## Ta4Pt (P-1)
HSE06 results
density of states within about 0.4 eV of the Fermi level: 0.585 states/eV per atom

## monoclinic Pt7PdGe3Si5 (Pm, monoclinic), V_Pt^0 defect (next to 4 Ge, 4 Pt and 2 Si), 32-site supercell
HSE06 results
density of states within about 0.4 eV of the Fermi level: 0.206 states/eV per atom

## cubic Hf3NbRh12 (Im-3m, cubic)
PBEsol results
density of states within about 0.4 eV of the Fermi level: 0.829 states/eV per atom
energy of mixing from NbRh3 and HfRh3 in the Pm-3m structure: -7.732 meV/atom

## orthorhombic La4NP2Bi (Cmcm, orthorhombic)
HSE06 results
density of states within about 0.4 eV of the Fermi level: 0.126 states/eV per atom